{"compound": "BaNb₀.₅Ti₀.₅O₃", "space_group": "#221", "system": "random substitutional alloy", "method": "r²SCAN", "average Nb–O nearest-neighbor distance [Å]": 2.03, "average Ti–O nearest-neighbor distance [Å]": 2.02}
{"compound": "LuV₀.₇₅Mn₀.₂₅O₃", "space_group": "#62", "system": "random substitutional alloy", "method": "r2SCAN+U", "average V–O nearest-neighbor distance [Å]": 2.01, "average Mn–O nearest-neighbor distance [Å]": 2.07}
{"compound": "Ba₄GeAsP₃", "space_group": "#218", "system": "random substitutional alloy", "method": "r2SCAN+rVV10", "average Ge–As nearest-neighbor distance [Å]": 2.49, "average Ge–P nearest-neighbor distance [Å]": 2.37}
{"compound": "Be0.375Zn0.625SiN2", "space_group": "Pna21", "system": "random alloy", "method": "r²SCAN", "average Be–N nearest-neighbor distance [Å]": 1.84, "average Zn–N nearest-neighbor distance [Å]": 2.01}
{"compound": "CoCuMnSn", "space_group": "Fm-3m", "system": "random alloy", "method": "r²SCAN", "average Co–Mn nearest-neighbor distance [Å]": 2.62, "average Co–Sn nearest-neighbor distance [Å]": 2.63, "average Cu–Mn nearest-neighbor distance [Å]": 2.66, "average Cu–Sn nearest-neighbor distance [Å]": 2.65}
{"compound": "MgSe0.244S0.756", "space_group": "F-43m", "system": "random alloy", "method": "r2SCAN+rVV10", "average Mg–Se nearest-neighbor distance [Å]": 2.55, "average Mg–S nearest-neighbor distance [Å]": 2.45}
{"compound": "Ta0.5Sc0.5B2", "space_group": "P6/mmm", "system": "random alloy", "method": "r²SCAN", "average Ta–B nearest-neighbor distance [Å]": 2.46, "average Sc–B nearest-neighbor distance [Å]": 2.47}
{"compound": "Cu₂Zn₀.₈₇₅Mg₀.₁₂₅SiS₄", "space_group": "#31", "system": "random substitutional alloy", "method": "r²SCAN", "average Zn–S nearest-neighbor distance [Å]": 2.35, "average Mg–S nearest-neighbor distance [Å]": 2.44}
{"compound": "AlScN (93.3% Al)", "space_group": "#186", "system": "random substitutional alloy", "method": "r²SCAN", "average Al–N nearest-neighbor distance [Å]": 1.90, "average Sc–N nearest-neighbor distance [Å]": 2.05}
{"compound": "SrSi0.25Ge0.75O3", "space_group": "C2/c", "system": "random alloy", "method": "r²SCAN", "average Si–O nearest-neighbor distance [Å]": 1.64, "average Ge–O nearest-neighbor distance [Å]": 1.76}
{"compound": "Ti₀.₃₆₇Zr₀.₆₃₃S₃", "space_group": "#11", "system": "random substitutional alloy", "method": "r2SCAN+rVV10", "average Ti–S nearest-neighbor distance [Å]": 2.54, "average Zr–S nearest-neighbor distance [Å]": 2.63}
{"compound": "Ta₀.₇₅Hf₀.₂₅Al₃", "space_group": "#139", "system": "random substitutional alloy", "method": "r²SCAN", "average Ta–Al nearest-neighbor distance [Å]": 2.83, "average Hf–Al nearest-neighbor distance [Å]": 2.85}
{"compound": "Zr₂Si₀.₂₅Rh₀.₇₅", "space_group": "#140", "system": "random substitutional alloy", "method": "r²SCAN", "average Zr–Si nearest-neighbor distance [Å]": 2.81, "average Zr–Rh nearest-neighbor distance [Å]": 2.82, "⟨dNN(Si–Si)⟩ [Å]": 2.73, "average Si–Rh nearest-neighbor distance [Å]": 2.71, "⟨dNN(Rh–Rh)⟩ [Å]": 2.77}
{"compound": "InAsSb (51.1% Sb)", "space_group": "#216", "system": "random substitutional alloy", "method": "r2SCAN+rVV10", "average In–As nearest-neighbor distance [Å]": 2.66, "average In–Sb nearest-neighbor distance [Å]": 2.80}
{"compound": "Fe0.5Ni1.5MnAl", "space_group": "I4/mmm", "system": "random alloy", "method": "r²SCAN", "average Fe–Mn nearest-neighbor distance [Å]": 2.51, "average Fe–Al nearest-neighbor distance [Å]": 2.49, "average Ni–Mn nearest-neighbor distance [Å]": 2.50, "average Ni–Al nearest-neighbor distance [Å]": 2.50}
{"compound": "Cu₀.₇₄₆Au₀.₂₅₄", "space_group": "#225", "system": "random substitutional alloy", "method": "r²SCAN", "⟨dNN(Cu–Cu)⟩ [Å]": 2.62, "average Cu–Au nearest-neighbor distance [Å]": 2.68, "⟨dNN(Au–Au)⟩ [Å]": 2.80}